{"compound": "O dangling bond (backed by two Al) near the interface of amorphous Al2O3 on monolayer MoS2", "system": "distance from interface 1 into the amorphous Al2O3: 1.2 Å", "method": "HSE06+D3(BJ)", "remark": "one site in one model; the defect moves or rebonds away from this site; includes a wider rearrangement of the stack; not converged with the cell's size; its depth differs with its charge; this method missed its lab check", "E(+1/-1) − Ev, 1L-MoS2 [eV]": 0.77, "transition level below conduction band of monolayer MoS2 (+1/-1) [eV]": 1.35, "defect level (+1/-1) above EV of a-Al2O3 [eV]": 1.36, "EC − Et (+1/-1, a-Al2O3) [eV]": 4.08}